Simulation summary

According to r2SCAN, Mo substituting for Ni at the (011) twin boundary in MnP-type NiSi (substituting for Ni 2.7 Å from the boundary plane, one solute atom per 0.66 nm²) (remark: not checked against measurements) has a segregation energy from a substitutional site in bulk NiSi (negative if bound) of -0.17 eV.